{"compound": "Mo4S3Se3Te2", "space_group": "Pm, No. 6", "system": "neutral Se monovacancy (site 1 of 3), 24-atom cell, from the pure elements", "method": "PET-MAD-S 1.6+D3(BJ) (machine-learned potential)", "defect formation energy [eV]": 2.63}